one Sc atom replacing one Al atom 4.7 Å under the Al-terminated (001) face of theta-phase CuAl2
functional: rev-vdW-DF2
Δz of Sc from the topmost clean-surface atoms (positive outward): -4.68 Å
off-site displacement of Sc: 0.40 Å
Sc–Cu nearest-neighbour distance: 2.74 Å
Sc–Al nearest-neighbour distance: 2.90 Å
Bader net atomic charge Q(Sc): 1.28 e
maximum host-atom displacement Δr_max: 0.59 Å